r2SCAN meta-GGA gives a neutral In$_{Ca}$ center in Ca$_{3}$Pd$_{2}$In$_{3}$Ge (P31m, trigonal) (calculated in a cell of 27 atoms) a DOS near E$_{F}$ (about ±0.4 eV) of 0.363 states/eV per atom. DFT (PBEsol) gives a neutral N interstitial in FePd7 (Fm-3m) (32-atom cell) a DOS near E$_{F}$ (about ±0.4 eV) of 1.205 states/eV per atom, a spin polarisation of the electronic states near the Fermi level of -27.58 %, a M$_{tot}$ per cell of 19.83 Bohr magnetons and a maximum site-projected spin moment of 3.386 Bohr magnetons. rVV10 predicts that a neutral Se vacancy (next to 1 Sn and 2 Ta) in TaSn3S4Se4 (P2/m) (24-atom cell) has a DOS near E$_{F}$ (about ±0.4 eV) of 0.232 states/eV per atom. HISS gives Ru$_{3}$PtPd$_{2}$Si$_{3}$ (Pm, monoclinic) a DOS near E$_{F}$ (about ±0.4 eV) of 0.399 states/eV per atom. DFT (PBEsol) predicts that a neutral Ag vacancy in CaAg2Zn2 (I4/mmm) (25-atom cell) has a DOS near E$_{F}$ (about ±0.4 eV) of 0.453 states/eV per atom. SG4 predicts that Y2PdGa (Fm-3m) has a DOS near E$_{F}$ (about ±0.4 eV) of 0.666 states/eV per atom. HSE06 hybrid DFT predicts that a W$_{In}$ center in PtIn$_{2}$ (Fm$\bar{3}$m, cubic) (substitution level 1/16) has a DOS near E$_{F}$ (about ±0.4 eV) of 0.419 states/eV per atom. HSE06 hybrid DFT gives a La$_{Sr}$ center (site 1 of 2) in Sr$_{3}$Fe$_{2}$CoO$_{9}$ (P$\bar{3}$m1, trigonal) (substitution level 1/9) (remark: doubtful: the cells may be in different spin or electronic states, so their differences needn't come from the stated change) a DOS near E$_{F}$ (about ±0.4 eV) of 0.085 states/eV per atom, a spin polarisation of the electronic states near the Fermi level of 98.11 %, a M$_{tot}$ per cell of 34 Bohr magnetons and a maximum site-projected spin moment of 3.580 Bohr magnetons. rVV10 gives a Rh$_{Ta}$ center (site 1 of 2) in 6R-tantalum diselenide (R3m, rhombohedral) (substitution level 1/8) (remark: doubtful: the cells may differ in a second way, such as a distortion that only some of them made, so their differences needn't come from the stated change) a DOS near E$_{F}$ (about ±0.4 eV) of 0.502 states/eV per atom. r2SCAN+SOC gives SrAuZn2Ga (I4mm) a DOS near E$_{F}$ (about ±0.4 eV) of 0.433 states/eV per atom. r2SCAN+SOC gives Zn substituting for Mg in MgYIn (P-62m) (11.1% Zn) a DOS near E$_{F}$ (about ±0.4 eV) of 0.281 states/eV per atom. HSE06 hybrid DFT predicts that Ta$_{6}$InSn (Pm$\bar{3}$, cubic) has a DOS near E$_{F}$ (about ±0.4 eV) of 0.955 states/eV per atom.